Calculated properties

Task: estimate the PBEsol on HSE06 geometries result for a substitutional In atom complexed with a substitutional Au atom in silicon-I (charge -1, spin 1/2, about Cs symmetry, nucleus: Si with 3 Si at 2.33 to 2.36 Å and 1 In at 2.54 Å, 4.57 Å from the atom with the most spin, mean of 2 alike).
Answer: local spin population from Voronoi analysis 0.031 electrons

Q: What does r2SCAN on HSE06 geometries give for an O-site vacancy complexed with a La-for-Hf substitution in HZO (HfZrO4) (Pc, monoclinic) (polar orthorhombic phase, Hf and Zr in alternate (001) planes, charge -2, spin 1/2, on the O site with 2 Hf and 1 Zr at a mean 2.11 Å, about C1 symmetry, nucleus: La with 7 O at 2.33 to 2.89 Å, part of the defect, 3.53 Å from the atom with the most spin)?
A: The local spin population from Voronoi analysis is 0.114 electrons.

Q: What does HSE06 give for a Si-on-C antisite defect complexed with a F-for-C substitution in 4H-silicon carbide (4H polytype, charge 0, spin 1/2, on the quasi-cubic site of C and the quasi-cubic site of C, about C1 symmetry, nucleus: Si with 4 Si at 2.17 to 2.21 Å, part of the defect, 3.51 Å from the atom with the most spin)?
A: The local spin population from Voronoi analysis is 0.015 electrons, the integrated s spin density inside the atomic PAW sphere is 0.001 electrons and the net p-electron spin within the atom's projector augmented-wave sphere is 0.006 electrons.

Task: estimate the DD-PBE0 on HSE06 geometries result for an Os-for-Hf substitution in m-hafnium oxide (charge -1, spin 1/2, about C1 symmetry, nucleus: Hf with 7 O at 2.03 to 2.26 Å, 3.33 Å from the atom with the most spin).
Answer: local spin population from Voronoi analysis 0.001 electrons